Compound	Symmetry	System	Theory	Remark	Result
In2Ga2BAs5	Cm	+1% uniaxial strain along [100]	HSE	-	lattice constant a 13.37 Å; b 3.973 Å; lattice constant c 9.845 Å; crystal density 5.480 g cm⁻³; average distance from each atom to its closest neighbor 2.351 Å; distance from indium to the closest atom in its first coordination shell 2.574 Å
Sc4Ni6SnGe3	Pm	at 4.5 GPa	GGA-PBEsol	-	atomic volume 14.5 A^3/atom
Ti3MnS6	R-3	-	MACE-MPA-0 (machine-learned potential)	-	bulk modulus 55 GPa
In2AlP2As	P3m1	-	HSE	-	strong-absorption onset (α = 10 μm⁻¹) 2.756 eV; optical reflectivity at a wavelength of 589 nm 28.97 %; 589 nm refractive index 3.326; imaginary part of the refractive index at 589 nm 0.131; 193 nm refractive index 1.693; imaginary part of the refractive index at 193 nm 2.737
Au2SnSb2	R-3m	-	r²SCAN	-	density of states within about 0.2 eV of the Fermi energy 0.442 states/eV per atom
CuCo2Ni	I-4m2	-	PET-OMat-S (machine-learned potential)	-	bulk modulus 184 GPa
NaBaCdSb	P4/nmm	-	GGA-PBEsol	-	elastic stiffness c44 8.00 GPa; Poisson's ratio from the Hill-averaged bulk and shear moduli 0.371; longitudinal wave velocity of the polycrystalline aggregate 2.545 km s⁻¹; S-wave velocity of the polycrystalline material 1.152 km s⁻¹; Debye temperature Θ_D from the average sound velocity 122.7 K
SnTiBr6	C2/m	-	TASK	doubtful	electron band mass 0.96 m₀